Computed values

When a (101)-oriented ScCuOS surface (P4/nmm) (16.5-Å-thick slab) is calculated with HISS (remark: doubtful: the cells may differ in a second way, such as a distortion that only some of them made, so their differences needn't come from the stated change), the computed band gap is 2.7 eV.
We ran hybrid DFT (HSE06) on the zirconium titanium silicide ZrTiSi (I4/mmm) and found that its computed band gap is 0.0 eV.
We ran DFT-PBEsol on the magnesium aluminum tin arsenide MgAl2SnAs4 (I-42m) and found that its computed band gap is 1.1 eV.
We ran hybrid DFT (HSE06) on a (110)-oriented BeSiSb2 surface (I-42d) (10.2-Å-thick slab) and found that its computed band gap is 0.6 eV.
We ran hybrid DFT (HSE06) on Y2CuZn4Ga3 intermetallic (P-4m2) and found that its computed band gap is 0.0 eV.
When the (110) surface of Ir3CoSi2 (Pmc21) (3.5 Å film) is calculated with hybrid DFT (HSE06), the computed band gap is 0.0 eV.
We ran hybrid DFT (HSE06) on the (100) face of cesium copper manganese chloride Cs2CuMnCl6 (I4/mmm) (10.8-Å-thick slab) (remark: doubtful: the gap is so narrow that the bands may be crossed or inverted) and found that its computed band gap is 0.1 eV.
We ran N12 on AuAsO4 (C2/c) (remark: doubtful: it relaxed to a cell whose proportions differ from the given one's by over 8%) and found that its computed band gap is 2.0 eV.
We ran hybrid DFT (HSE06) on TiTa2 (I4/mmm) and found that its computed band gap is 0.0 eV.
We ran DD-r²SCANH on CsKSr2STe2 (Cm) and found that its computed band gap is 3.5 eV.
We ran HSE03 on HfFeIrGa (F-43m) and found that its computed band gap is 0.9 eV.
We ran DFT (LDA) on Cu3Au-type NbIr3 and found that its computed band gap is 0.0 eV.